Calculated properties

Within ωB97M-V//ωB97X-D3(BJ), the gas-phase dissociative electron attachment e⁻ + AsF3 → AsF2⁻ + F (remark: not checked against measurements) is found to have a thermochemical threshold energy at 0 K of 3.80 eV.
Within CCSD(T)//ωB97X-D3(BJ), the gas-phase DEA reaction SiHFI₂ + e⁻ → SiFI₂ + H⁻ (remark: not checked against measurements) is found to have a thermochemical threshold energy at 0 K of 3.03 eV.
Within PBE0-D3(BJ)//ωB97X-D3(BJ), the gas-phase dissociative electron attachment e⁻ + ZnEt2(NHMe2) → ZnEt(NHMe2) + C2H5⁻ (remark: not checked against measurements) is found to have a thermochemical threshold energy at 0 K of 3.15 eV.
the gas-phase ion-pair formation e⁻ + ZrCp(NH2)3 → ZrCp(NH2)2⁺ + NH2⁻ + e⁻ was studied in r²SCAN-D4//ωB97X-D3(BJ) (remark: not checked against measurements), where its thermochemical threshold energy at 0 K equals 8.92 eV.